{"formula": "PdZnSr2O5", "sg": "#36", "case": "zinc vacancy", "xc": "r2SCAN with HSE06 band edges", "unpaired electrons (charge +2)": 0.00, "unpaired electrons (charge +1)": 1, "unpaired electrons (charge 0)": 0.00, "unpaired electrons (charge -1)": 1, "unpaired electrons (charge -2)": 0.00}
{"formula": "CsNaTe", "sg": "P4/nmm", "case": "Sb on Te's site", "xc": "r2SCAN+rVV10 with HSE06 band edges", "unpaired electrons (charge +1)": 2, "unpaired electrons (charge 0)": 1, "unpaired electrons (charge -1)": 0.00}
{"formula": "indium gallium zinc oxide (ZnInGaO4)", "sg": "#160", "case": "cerium atom occupying a gallium lattice site", "xc": "r2SCAN with HSE06 band edges", "remark": "further charges may be stable", "unpaired electrons (charge +1)": 0.00, "unpaired electrons (charge 0)": 1}
{"formula": "Zn2MoO7Te", "sg": "#4", "case": "hydrogen at an interstitial site", "xc": "r2SCAN with HSE06 band edges", "unpaired electrons (charge +1)": 0.00, "unpaired electrons (charge 0)": 1, "unpaired electrons (charge -1)": 0.00}
{"formula": "Al2CuAgS4", "sg": "#121", "case": "sulfur vacancy", "xc": "r2SCAN with HSE06 band edges", "unpaired electrons (charge +2)": 0.00, "unpaired electrons (charge 0)": 0.00, "unpaired electrons (charge -1)": 1, "unpaired electrons (charge -2)": 0.00}
{"formula": "CdI2-type tin diselenide", "case": "aluminum atom occupying a tin lattice site", "xc": "r2SCAN+rVV10 with HSE06 band edges", "unpaired electrons (charge +1)": 0.00, "unpaired electrons (charge 0)": 1, "unpaired electrons (charge -1)": 0.00}
{"formula": "tetragonal zircon bismuth vanadate", "case": "molybdenum atom occupying a vanadium lattice site", "xc": "r2SCAN with HSE06 band edges", "remark": "further charges may be stable", "unpaired electrons (charge +1)": 0.00, "unpaired electrons (charge 0)": 1}
{"formula": "SnTiO4", "sg": "#8", "case": "aluminum atom occupying a tin lattice site, Wyckoff position 2a (0.68, 0, 0.15)", "xc": "r2SCAN with HSE06 band edges", "unpaired electrons (charge +1)": 0.00, "unpaired electrons (charge 0)": 1, "unpaired electrons (charge -1)": 0.00}
{"formula": "Hf2N2S", "sg": "#71", "case": "interstitial hafnium", "xc": "r2SCAN with HSE06 band edges", "remark": "further charges may be stable", "unpaired electrons (charge +4)": 0.00, "unpaired electrons (charge +3)": 1, "unpaired electrons (charge +2)": 0.00, "unpaired electrons (charge +1)": 1, "unpaired electrons (charge 0)": 0.00}
{"formula": "hexagonal cesium cadmium bromide", "case": "interstitial cesium", "xc": "r2SCAN+rVV10 with HSE06 band edges", "remark": "further charges may be stable", "unpaired electrons (charge +1)": 0.00, "unpaired electrons (charge 0)": 1}
{"formula": "Hf2(CN2)N2", "sg": "P-3m1", "case": "interstitial Hf", "xc": "r2SCAN with HSE06 band edges", "unpaired electrons (charge +4)": 0.00, "unpaired electrons (charge +2)": 0.00, "unpaired electrons (charge 0)": 0.00, "unpaired electrons (charge -1)": 1, "unpaired electrons (charge -2)": 0.00, "unpaired electrons (charge -3)": 1}
{"formula": "zinc oxysulfate (Zn3O(SO4)2)", "sg": "#11", "case": "interstitial oxygen", "xc": "r2SCAN with HSE06 band edges", "unpaired electrons (charge +2)": 0.00, "unpaired electrons (charge +1)": 1, "unpaired electrons (charge 0)": 0.00, "unpaired electrons (charge -1)": 1, "unpaired electrons (charge -2)": 0.00}
{"formula": "TiZrS4", "sg": "#12", "case": "sulfur vacancy, Wyckoff 4i, at 0.12 0 0.77 in direct coordinates", "xc": "r2SCAN+rVV10 with HSE06 band edges", "remark": "further charges may be stable", "unpaired electrons (charge +2)": 0.00, "unpaired electrons (charge +1)": 1}
{"formula": "NASICON-type RbSn2P3O12", "case": "carbon atom occupying an oxygen lattice site, Wyckoff site 18f, x = 0.04, y = 0.22, z = 0.2", "xc": "r2SCAN with HSE06 band edges", "remark": "further charges may be stable", "unpaired electrons (charge +2)": 0.00, "unpaired electrons (charge -1)": 1, "unpaired electrons (charge -2)": 0.00}
{"formula": "chalcopyrite cadmium tin phosphide", "case": "interstitial tin", "xc": "r2SCAN+rVV10 with HSE06 band edges", "remark": "further charges may be stable", "unpaired electrons (charge +2)": 0.00, "unpaired electrons (charge +1)": 1, "unpaired electrons (charge 0)": 0.00}
{"formula": "monoclinic BiBa2SbO6", "case": "cobalt atom occupying an antimony lattice site", "xc": "r2SCAN with HSE06 band edges", "remark": "further charges may be stable", "unpaired electrons (charge 0)": 2, "unpaired electrons (charge -1)": 1, "unpaired electrons (charge -3)": 3}
{"formula": "TiCa2O4", "sg": "#62", "case": "lithium atom occupying a calcium lattice site, Wyckoff position 4a (0, 0, 0)", "xc": "r2SCAN with HSE06 band edges", "remark": "further charges may be stable", "unpaired electrons (charge 0)": 1, "unpaired electrons (charge -1)": 0.00}
{"formula": "Ba3As2P4O16", "sg": "#15", "case": "nitrogen atom occupying an oxygen lattice site, Wyckoff site 8f, x = 0.16, y = 0.43, z = 0.34", "xc": "r2SCAN with HSE06 band edges", "unpaired electrons (charge +1)": 0.00, "unpaired electrons (charge 0)": 1, "unpaired electrons (charge -1)": 0.00}
{"formula": "ZnPdF6", "sg": "R-3", "case": "S on F's site", "xc": "r2SCAN with HSE06 band edges", "unpaired electrons (charge +2)": 1, "unpaired electrons (charge 0)": 1}
{"formula": "ZnMg5O6", "sg": "#12", "case": "lithium atom occupying a zinc lattice site", "xc": "r2SCAN with HSE06 band edges", "remark": "further charges may be stable", "unpaired electrons (charge 0)": 1, "unpaired electrons (charge -1)": 0.00}
{"formula": "CdYCsSe3", "sg": "#63", "case": "antisite yttrium on the cadmium sublattice", "xc": "r2SCAN+rVV10 with HSE06 band edges", "remark": "further charges may be stable", "unpaired electrons (charge +1)": 0.00, "unpaired electrons (charge 0)": 1}
{"formula": "SrSi7N10", "sg": "#7", "case": "aluminum atom occupying a silicon lattice site, Wyckoff position 2a (0.1, 0.38, 0.36)", "xc": "r2SCAN with HSE06 band edges", "remark": "further charges may be stable", "unpaired electrons (charge 0)": 1, "unpaired electrons (charge -1)": 0.00}
{"formula": "Y2BaK7B15O30", "sg": "#155", "case": "lanthanum atom occupying a barium lattice site", "xc": "r2SCAN with HSE06 band edges", "unpaired electrons (charge +1)": 0.00, "unpaired electrons (charge 0)": 1}
{"formula": "SrZnSnP2O8", "sg": "#2", "case": "lanthanum atom occupying a strontium lattice site", "xc": "r2SCAN with HSE06 band edges", "unpaired electrons (charge +1)": 0.00, "unpaired electrons (charge 0)": 1, "unpaired electrons (charge -1)": 0.00}